Simulation summary

- YSiB3O8 (space group P2_1/c): r2SCAN meta-GGA net moment 0.00 μB/atom